Compound & Space group & Method & Result \\
\hline
MgNiSnO$_{4}$ & #74 & r²SCAN+U & electron effective mass along b 0.32 m_0; electron effective mass m$_{e}$* along the c direction 0.33 m_0; m$_{e}$*[100] 0.36 m_0 \\
BiSbBr6 & C2 & r²SCAN+rVV10 & electron effective mass along b 0.50 m_0; electron effective mass along a direction 7° from [100] 0.53 m_0; electron effective mass in a direction tilted 7 degrees from the perpendicular to the ab plane 3.1 m_0 \\
C$_{10}$H$_{12}$N$_{4}$O$_{2}$SZn & #2 & r²SCAN+rVV10 & m$_{e}$* at 15° from [1$\bar{1}$0] 3.0 m_0; m$_{e}$* at 15° from [111] 11 m_0; m$_{e}$* at 17° from [10$\bar{1}$] 19 m_0 \\
FrKTl$_{2}$Cl$_{8}$ & #82 & r²SCAN+rVV10 & effective mass of conduction electrons within the a–b plane 0.79 m_0; electron effective mass m$_{e}$* along the c direction 0.92 m_0 \\
Cu$_{2}$In$_{2}$TeS$_{3}$ & #5 & r2SCAN & electron effective mass along b 0.088 m_0; electron effective mass along a direction 30° from [100] 0.091 m_0; electron effective mass in a direction tilted 30 degrees from the perpendicular to the ab plane 0.094 m_0 \\
SbOCl & #12 & r²SCAN+rVV10 & electron effective mass along b 0.52 m_0; m$_{e}$* (12° from a*) 0.73 m_0; m$_{e}$* (12° from [001]) 5.4 m_0 \\
C$_{24}$H$_{27}$NO$_{6}$ & #1 & r²SCAN+rVV10 & m$_{e}$*[100] 1.8 m_0 \\
C$_{5}$H$_{12}$ClGaO & #14 & r²SCAN+rVV10 & electron effective mass along a direction 13° from [100] 0.51 m_0; electron mass transverse to that direction 0.59 m_0 \\
La$_{2}$AgCuO$_{2}$Se$_{2}$ & #115 & r2SCAN & effective mass of conduction electrons within the a–b plane 0.31 m_0; electron effective mass m$_{e}$* along the c direction 0.40 m_0 \\
La$_{2}$MgTcO$_{6}$ & #12 & r2SCAN & m$_{e}$* (9° from a*) 2.5 m_0; m$_{e}$* (9° from [001]) 4.2 m_0; electron effective mass along b 4.2 m_0 \\
Rb$_{3}$Li$_{2}$VF$_{9}$ & #12 & r²SCAN+U & electron effective mass along b 31 m_0 \\
ZnC$_{4}$N$_{6}$ & #62 & r²SCAN+rVV10 & m$_{e}$*[100] 0.76 m_0; electron effective mass along b 3.1 m_0; electron effective mass m$_{e}$* along the c direction 12 m_0 \\
LiI·2H$_{2}$O & #2 & r²SCAN+rVV10 & electron effective mass along a direction 20° from [100] 0.34 m_0; electron effective mass in a direction tilted 19 degrees from the perpendicular to the ab plane 0.41 m_0; m$_{e}$* at 17° from [1$\bar{1}$0] 0.47 m_0 \\
C$_{32}$H$_{20}$Cu$_{2}$Mo$_{4}$N$_{4}$O$_{17}$ & #2 & r²SCAN+rVV10 & electron effective mass along a direction 16° from [100] 49 m_0 \\
Tl$_{2}$PaNpO$_{6}$ & #139 & r2SCAN & effective mass of conduction electrons within the a–b plane 12 m_0 \\
Na$_{2}$ThTeO$_{6}$ & #148 & r2SCAN & effective mass of conduction electrons within the a–b plane 0.96 m_0; electron effective mass m$_{e}$* along the c direction 0.83 m_0 \\